{"formula": "the gas-phase reaction BMe2(OPh) → BMe2 + OPh", "xc": "a collision-limit estimate on ωB97M(2)//PBE0-D3(BJ)", "remark": "not checked against measurements", "log10 of the upper limit to the high-pressure-limit rate constant (s⁻¹) at 200 °C": -35.7, "log10 of the upper limit to the high-pressure-limit rate constant (s⁻¹) at 300 °C": -26.0, "log10 of the upper limit to the high-pressure-limit rate constant (s⁻¹) at 400 °C": -19.2}
{"formula": "gas-phase reaction Rh(EtCp)(CO)2 → Rh(EtCp)(CO) + CO", "xc": "a collision-limit estimate on ωB97M(2)//PBE0-D3(BJ)", "remark": "not checked against measurements; a ground state's spin is unsure", "log10 of the upper limit to the high-pressure-limit rate constant (s⁻¹) at 200 °C": -7.3, "log10 of the upper limit to the high-pressure-limit rate constant (s⁻¹) at 300 °C": -2.9, "log10 of the upper limit to the high-pressure-limit rate constant (s⁻¹) at 400 °C": 0.3}
{"formula": "gas-phase reaction AlMe2(OH) → AlMe2 + OH", "xc": "a collision-limit estimate on r²SCAN-D4//PBE0-D3(BJ)", "remark": "not checked against measurements", "log10 of the upper limit to the high-pressure-limit rate constant (s⁻¹) at 200 °C": -40.7, "log10 of the upper limit to the high-pressure-limit rate constant (s⁻¹) at 300 °C": -30.5, "log10 of the upper limit to the high-pressure-limit rate constant (s⁻¹) at 400 °C": -23.4}
{"formula": "gas-phase reaction SiMe3(OPh) → SiMe3 + OPh", "xc": "a collision-limit estimate on CCSD(T)//PBE0-D3(BJ)", "remark": "not checked against measurements", "log10 of the upper limit to the high-pressure-limit rate constant (s⁻¹) at 200 °C": -27.4, "log10 of the upper limit to the high-pressure-limit rate constant (s⁻¹) at 300 °C": -19.2, "log10 of the upper limit to the high-pressure-limit rate constant (s⁻¹) at 400 °C": -13.4}
{"formula": "gas-phase reaction BF3(PMe3) → BF3 + PMe3", "xc": "a collision-limit estimate on CCSD(T)//PBE0-D3(BJ)", "remark": "not checked against measurements", "log10 of the upper limit to the high-pressure-limit rate constant (s⁻¹) at 200 °C": 11.7, "log10 of the upper limit to the high-pressure-limit rate constant (s⁻¹) at 300 °C": 12.8}
{"formula": "gas-phase reaction Zr(MeCp)2Me(OMe) → Zr(MeCp)Me(OMe) + MeCp", "xc": "a collision-limit estimate on PBE0-D3(BJ)", "remark": "not checked against measurements", "log10 of the upper limit to the high-pressure-limit rate constant (s⁻¹) at 200 °C": -18.8, "log10 of the upper limit to the high-pressure-limit rate constant (s⁻¹) at 300 °C": -11.8, "log10 of the upper limit to the high-pressure-limit rate constant (s⁻¹) at 400 °C": -6.8}
{"formula": "gas-phase reaction GeMe3(OH) → GeMe2(OH) + Me", "xc": "a collision-limit estimate on PBE0-D3(BJ)", "remark": "not checked against measurements", "log10 of the upper limit to the high-pressure-limit rate constant (s⁻¹) at 200 °C": -17.3, "log10 of the upper limit to the high-pressure-limit rate constant (s⁻¹) at 300 °C": -11.0, "log10 of the upper limit to the high-pressure-limit rate constant (s⁻¹) at 400 °C": -6.7}
{"formula": "gas-phase reaction GeMe2(NMe2)2 → GeMe2(NMe2) + NMe2", "xc": "a collision-limit estimate on PBE0-D3(BJ)", "remark": "not checked against measurements", "log10 of the upper limit to the high-pressure-limit rate constant (s⁻¹) at 200 °C": -11.7, "log10 of the upper limit to the high-pressure-limit rate constant (s⁻¹) at 300 °C": -6.1, "log10 of the upper limit to the high-pressure-limit rate constant (s⁻¹) at 400 °C": -2.2}
{"formula": "the gas-phase reaction SnCl3(NiPr2) → SnCl3 + NiPr2", "xc": "a collision-limit estimate on CCSD(T)//PBE0-D3(BJ)", "remark": "not checked against measurements", "log10 of the upper limit to the high-pressure-limit rate constant (s⁻¹) at 200 °C": -8.3, "log10 of the upper limit to the high-pressure-limit rate constant (s⁻¹) at 300 °C": -3.4, "log10 of the upper limit to the high-pressure-limit rate constant (s⁻¹) at 400 °C": 0.1}
{"formula": "gas-phase reaction TiCl3(NC4H8) → TiCl3 + NC4H8", "case": "NC4H8: pyrrolidino", "xc": "a collision-limit estimate on r²SCAN-D4//PBE0-D3(BJ)", "remark": "not checked against measurements", "log10 of the upper limit to the high-pressure-limit rate constant (s⁻¹) at 200 °C": -14.7, "log10 of the upper limit to the high-pressure-limit rate constant (s⁻¹) at 300 °C": -8.8, "log10 of the upper limit to the high-pressure-limit rate constant (s⁻¹) at 400 °C": -4.6}
{"formula": "gas-phase reaction La(acnac)3 → La(acnac)2 + acnac", "case": "acnac: 4-methylamino-3-penten-2-onato", "xc": "a collision-limit estimate on PBE0-D3(BJ)", "remark": "not checked against measurements; the functionals disagree widely", "log10 of the upper limit to the high-pressure-limit rate constant (s⁻¹) at 200 °C": -28.0, "log10 of the upper limit to the high-pressure-limit rate constant (s⁻¹) at 300 °C": -19.5, "log10 of the upper limit to the high-pressure-limit rate constant (s⁻¹) at 400 °C": -13.5}
{"formula": "gas-phase reaction MgCp(NHMe) → MgCp + NHMe", "xc": "a collision-limit estimate on CCSD(T)//PBE0-D3(BJ)", "remark": "not checked against measurements", "log10 of the upper limit to the high-pressure-limit rate constant (s⁻¹) at 200 °C": -16.7, "log10 of the upper limit to the high-pressure-limit rate constant (s⁻¹) at 300 °C": -10.7, "log10 of the upper limit to the high-pressure-limit rate constant (s⁻¹) at 400 °C": -6.4}
{"formula": "gas-phase reaction SiH3(CH2tBu) → SiH3 + CH2tBu", "xc": "a collision-limit estimate on CCSD(T)//PBE0-D3(BJ)", "remark": "not checked against measurements", "log10 of the upper limit to the high-pressure-limit rate constant (s⁻¹) at 200 °C": -19.6, "log10 of the upper limit to the high-pressure-limit rate constant (s⁻¹) at 300 °C": -12.8, "log10 of the upper limit to the high-pressure-limit rate constant (s⁻¹) at 400 °C": -8.0}
{"formula": "gas-phase reaction Sc(guan)3 → Sc(guan)2 + guan", "case": "guan: N,N'-diisopropyl-2-dimethylamidoguanidinato", "xc": "a collision-limit estimate on ωB97M-V//PBE0-D3(BJ)", "remark": "not checked against measurements; the functionals disagree widely", "log10 of the upper limit to the high-pressure-limit rate constant (s⁻¹) at 200 °C": -29.3, "log10 of the upper limit to the high-pressure-limit rate constant (s⁻¹) at 300 °C": -20.1, "log10 of the upper limit to the high-pressure-limit rate constant (s⁻¹) at 400 °C": -13.6}
{"formula": "the gas-phase reaction TaCl4(NC4H8) → TaCl4 + NC4H8", "case": "NC4H8: pyrrolidino", "xc": "a collision-limit estimate on CCSD(T)//PBE0-D3(BJ)", "remark": "not checked against measurements", "log10 of the upper limit to the high-pressure-limit rate constant (s⁻¹) at 200 °C": -16.0, "log10 of the upper limit to the high-pressure-limit rate constant (s⁻¹) at 300 °C": -9.7, "log10 of the upper limit to the high-pressure-limit rate constant (s⁻¹) at 400 °C": -5.3}
{"formula": "the gas-phase reaction NbCl5(NCMe) → NbCl5 + MeCN", "case": "NCMe: acetonitrile", "xc": "a collision-limit estimate on ωB97M-V//PBE0-D3(BJ)", "remark": "not checked against measurements", "log10 of the upper limit to the high-pressure-limit rate constant (s⁻¹) at 200 °C": 9.1, "log10 of the upper limit to the high-pressure-limit rate constant (s⁻¹) at 300 °C": 10.5, "log10 of the upper limit to the high-pressure-limit rate constant (s⁻¹) at 400 °C": 11.4}
{"formula": "the gas-phase reaction Ni(PF3)2 → Ni(PF3) + PF3", "xc": "a collision-limit estimate on CCSD(T)//PBE0-D3(BJ)", "remark": "not checked against measurements", "log10 of the upper limit to the high-pressure-limit rate constant (s⁻¹) at 200 °C": 0.8, "log10 of the upper limit to the high-pressure-limit rate constant (s⁻¹) at 300 °C": 3.8, "log10 of the upper limit to the high-pressure-limit rate constant (s⁻¹) at 400 °C": 5.8}
{"formula": "gas-phase reaction GeH2Me2 → GeHMe2 + H", "xc": "a collision-limit estimate on PBE0-D3(BJ)", "remark": "not checked against measurements", "log10 of the upper limit to the high-pressure-limit rate constant (s⁻¹) at 200 °C": -20.8, "log10 of the upper limit to the high-pressure-limit rate constant (s⁻¹) at 300 °C": -14.1, "log10 of the upper limit to the high-pressure-limit rate constant (s⁻¹) at 400 °C": -9.5}
{"formula": "the gas-phase reaction AuMe(N2) → AuMe + N2", "xc": "a collision-limit estimate on r²SCAN-D4//PBE0-D3(BJ)", "remark": "not checked against measurements", "log10 of the upper limit to the high-pressure-limit rate constant (s⁻¹) at 200 °C": 9.2, "log10 of the upper limit to the high-pressure-limit rate constant (s⁻¹) at 300 °C": 10.5, "log10 of the upper limit to the high-pressure-limit rate constant (s⁻¹) at 400 °C": 11.4}
{"formula": "gas-phase reaction AlH3(NMe3) → AlH2(NMe3) + H", "xc": "a collision-limit estimate on r²SCAN-D4//PBE0-D3(BJ)", "remark": "not checked against measurements", "log10 of the upper limit to the high-pressure-limit rate constant (s⁻¹) at 200 °C": -21.7, "log10 of the upper limit to the high-pressure-limit rate constant (s⁻¹) at 300 °C": -14.9, "log10 of the upper limit to the high-pressure-limit rate constant (s⁻¹) at 400 °C": -10.2}
{"formula": "gas-phase reaction SnH3(NEtMe) → SnH2(NEtMe) + H", "xc": "a collision-limit estimate on r²SCAN-D4//PBE0-D3(BJ)", "remark": "not checked against measurements", "log10 of the upper limit to the high-pressure-limit rate constant (s⁻¹) at 200 °C": -13.8, "log10 of the upper limit to the high-pressure-limit rate constant (s⁻¹) at 300 °C": -8.4, "log10 of the upper limit to the high-pressure-limit rate constant (s⁻¹) at 400 °C": -4.7}
{"formula": "the gas-phase reaction Nb(NtBu)F3 → Nb(NtBu)F2 + F", "xc": "a collision-limit estimate on CCSD(T)//PBE0-D3(BJ)", "remark": "not checked against measurements", "log10 of the upper limit to the high-pressure-limit rate constant (s⁻¹) at 200 °C": -47.4, "log10 of the upper limit to the high-pressure-limit rate constant (s⁻¹) at 300 °C": -36.0, "log10 of the upper limit to the high-pressure-limit rate constant (s⁻¹) at 400 °C": -28.0}
{"formula": "gas-phase reaction SnH2(NMe2)2 → SnH(NMe2)2 + H", "xc": "a collision-limit estimate on r²SCAN-D4//PBE0-D3(BJ)", "remark": "not checked against measurements", "log10 of the upper limit to the high-pressure-limit rate constant (s⁻¹) at 200 °C": -12.1, "log10 of the upper limit to the high-pressure-limit rate constant (s⁻¹) at 300 °C": -7.0, "log10 of the upper limit to the high-pressure-limit rate constant (s⁻¹) at 400 °C": -3.4}
{"formula": "the gas-phase reaction TaCl4(OAc) → TaCl4 + OAc", "xc": "a collision-limit estimate on ωB97M(2)//PBE0-D3(BJ)", "remark": "not checked against measurements", "log10 of the upper limit to the high-pressure-limit rate constant (s⁻¹) at 200 °C": -26.8, "log10 of the upper limit to the high-pressure-limit rate constant (s⁻¹) at 300 °C": -18.6, "log10 of the upper limit to the high-pressure-limit rate constant (s⁻¹) at 400 °C": -12.9}